Computed values

HfSn2S5Se in #8 was studied in PET-OMat-S+D3(BJ) (machine-learned potential), where its formation energy equals -0.8 eV per atom. Within PET-OMAD-S (machine-learned potential), a neutral Ge vacancy (site 1 of 4) in W5Ge4Si6 in P1 (30-atom cell, from the pure elements) is found to have a formation energy of 1.2 eV. Within DFT (PBEsol), neutral O in an interstitial position in HfNb3N4 in #187 (32-atom cell) is found to have a density of states within about 0.4 eV of the Fermi level of 0.276 states/eV per atom. A freestanding sheet of antimony(III) selenide in #62 (2 layers) was studied in PBE+D3(BJ), where its electron affinity equals 4.2 eV. As measured, Sb2Se3 (Pnma) has an electron affinity of 4.15 eV. Within PBE+D3(BJ), neutral H in an interstitial position in ordered Sn0.2Si0.8C in #160 (30-atom cell) is found to have a calculated widest gap near the Fermi level of 1.010 eV and a calculated gap between filled and empty levels of 0.000 eV. YSc7N8 in #166 was studied in DFT-LDA, where its calculated gap between filled and empty levels equals 0.000 eV. HZn2PO5 in P-1 was studied in DFT (PBEsol), where its formation energy equals -1.8 eV per atom. Within DFT-LDA, a (010)-oriented surface of ordered NbAs0.5P0.5 in #44 (5.2 Å film) is found to have a work function of 4.7 eV. The (110) surface of zinc-blende GaP in F-43m (3.8 Å film) was studied in DFT (PBEsol), where its mean distance to the nearest neighbour equals 2.283 Å, its distance between the film's outermost nuclei equals 2.332 Å and its shortest distance between two atoms equals 2.283 Å. Within DFT (PBE), LaYTa2O8 in #3 is found to have a calculated band gap of 3.9 eV. The (110) surface of MnAl in P4/mmm (11.6 Å film) was studied in DFT (PBEsol), where its net magnetic moment equals 1.2 μB per atom. wurtzite zinc monoxide in #186 was studied in DFT (PBEsol), where its lattice constant a equals 3.238 Å, its lattice constant c equals 5.226 Å, its density equals 5.697 g/cm³, its mean distance to the nearest neighbour equals 1.973 Å and its shortest distance between two atoms equals 1.973 Å. In experiments on it, a = 3.25, c = 5.206 Å (wurtzite, powder, biosynthesised at pH 12, crystallite size about 15 nm, X-ray diffraction) and the density is 5.68 g/cm³ (hexagonal (6mm), single crystal).